| compound | system | theory | remark | NQCC C_Q for ¹⁷O [MHz] |
|---|---|---|---|---|
| low-density non-crystalline InGaZnO₄ (mass density 4.75 g/cm³) | O atom (bonded to 2 In, 1 Ga and 1 Zn; 2.84 Å from the defect) at an O vacancy (charge 0; the missing O was bonded to 2 Ga and 1 Zn; nearest metals Ga at 2.1 Å, Ga at 2.4 Å, Zn at 2.6 Å, In at 3.6 Å and In at 3.6 Å) | LAK on r²SCAN geometries | such values missed their lab check; a learned potential made the glass | 4.03 |